crystal, symmetry, method, result
AlB2-type TaB2, -, GAM, ρλ along the c-axis 5.170 10⁻¹⁶ Ω m²
Al2B3N5, I-4m2, LDA, computed E_gap 2.41 eV